Simulation summary

compound & symmetry & functional & remark & E$_{form}$ [eV/atom] \\
\hline
Ba$_{3}$Mg$_{2}$ & P4/mmm, tetragonal & PET-OMAD-S (machine-learned potential) & - & -0.03 \\
GaMoO$_{4}$F & P4/nmm, tetragonal & r2SCAN & doubtful: it includes the strain energy of another functional's geometry & -2.25 \\
Nb$_{4}$Co$_{3}$Ni$_{3}$Al$_{2}$ & Pm, monoclinic & BEEF-vdW & - & -0.32 \\
Ag$_{4}$Al$_{2}$Ga & Pm, monoclinic & r2SCAN & - & 0.00 \\